Simulation summary

PBEsol run on MoCu (P4/mmm) finished: density = 9.927 g/cc, average nearest-neighbor distance = 2.562 angstrom, a-axis length = 2.562 angstrom, cell length c = 4.063 angstrom, mean distance d_avg of the 14 nearest atoms from the Cu site = 2.805 angstrom
LDA run on RuWMo₂ (Fm-3m), using the NbWMo₂ cell parameters finished: density of states within about 0.2 eV of the Fermi energy = 1.439 states/eV per atom, mean carrier speed at the Fermi energy = 3.311 10⁵ m/s